HSE06 gives substitutional V on the Mo site next to a vacancy of Te in a freestanding 2H-MoTe$_2$ monolayer (remark: such sites, shapes and spins missed their lab check) a shortest V–Te bond length, charge state +1 of 2.61 Å, a q$_{Bader}$(V), charge state +1 of 1.06 e, a shortest V–Te bond length, charge state 0 of 2.62 Å, a q$_{Bader}$(V), charge state 0 of 1.05 e, a shortest V–Te bond length, charge state -1 of 2.56 Å and a q$_{Bader}$(V), charge state -1 of 1.04 e.